When the dissociation of CHCHCHCHCH* into CHCHCHCCH* and H* on Si-terminated hexagonal MoSi<sub>2</sub>(10-11) is calculated with r²SCAN+rVV10//rev-vdW-DF2 (remark: the same calculation in rev-vdW-DF2 missed its lab check), the forward barrier E<sub>a</sub>,fwd, referenced to the adsorbed reactant is 1.04 eV.

We ran rev-vdW-DF2 on Ru(chd)(CO)3 adsorbed on Ru(10-15) (chd: 1,3-cyclohexadiene) (remark: some starts fell apart, so it may be short-lived) and found that its minimum Ru-Ru bond length between adsorbate and surface is 2.66 Å, its minimum adsorbate–surface C–Ru distance is 2.05 Å, its minimum adsorbate–surface O–Ru distance is 2.14 Å, its length of the longest Ru-C bond within the adsorbed species is 2.27 Å, its longest intra-adsorbate C-C bond length is 1.54 Å and its length of the longest C-O bond within the adsorbed species is 1.32 Å.

When CaPdCd (Pnma, orthorhombic) (relaxed using the r2SCAN functional, b the shortest axis and c the longest) is calculated with HSE06, the ballistic conductance per unit area across the (001) plane is 0.492 ×10¹⁵ S/m², the ballistic conductance per unit area across the (100) plane is 0.462 ×10¹⁵ S/m², the ballistic conductance per unit area across the (010) plane is 0.489 ×10¹⁵ S/m², the ballistic conductance per unit area across the (110) plane is 0.523 ×10¹⁵ S/m², the ballistic conductance per unit area across the (101) plane is 0.468 ×10¹⁵ S/m² and the ballistic conductance per unit area across the (011) plane is 0.512 ×10¹⁵ S/m².

We ran rev-vdW-DF2 on CCN* -> CN* + C* at the Si-terminated tetragonal WSi<sub>2</sub> (112) surface (remark: this method missed its lab check) and found that its forward barrier E<sub>a</sub>,fwd, referenced to the adsorbed reactant is 1.72 eV.

We ran rev-vdW-DF2 on the reaction Ni(NO)* → Ni* + NO* on Ni(111) and found that its TS Ni···O distance (bond cleavage) is 2.63 Å, its magnitude of the imaginary frequency at the transition state in the rigid-slab approximation is 64 cm⁻¹, its q<sub>Bader</sub>(ads) at the TS is -0.45 e and its ΔE<sub>ZPE</sub>‡ for the forward reaction is -0.01 eV.

We ran rev-vdW-DF2 on SiCl<sub>2</sub>OH on Ru/Si-terminated RuSi(110) (CsCl prototype) (remark: this method missed its lab check) and found that its ΔE<sub>f</sub> [H<sub>2</sub>O(g)/SiH<sub>4</sub>(g)/HCl(g)/H<sub>2</sub>(g) reference] is -3.92 eV.

We ran B3LYP-D4/C-PCM on the SiH(GeH<sub>3</sub>)(SiH<sub>3</sub>)-GeH<sub>3</sub> + H<sub>2</sub>O<sub>2</sub> reaction in water (Si–Ge bond oxidation, cluster model of SiGe) (3 more waters included explicitly, 1 mol dm⁻³ etchant, oxidation proceeds stepwise) (remark: this method missed its lab check; ωB97M-V's barriers for Ge and SiGe are far above those from measured etch rates) and found that its ΔG at 25 °C from the lower to the upper of the two points defining the ωB97M-V barrier is 136.0 kJ mol⁻¹.

When a C atom (bonded to 3 H and C; C-C 1.53 Å; the 3rd highest in binding energy of 3 such; one of 2 alike) of gaseous N,N'-di-tert-butylacetamidine (HtBu-amd) (molecule in vacuo) is calculated with PBEsol ΔSCF on r²SCAN+rVV10 geometries, the binding energy E<sub>b</sub> of the carbon 1s level with respect to the vacuum level on a scale anchored to one measured peak is 289.85 eV and the C 1s XPS peak shift in binding energy, referenced to C with 4 bonded H neighbours in CH<sub>4</sub> vapour is -0.99 eV.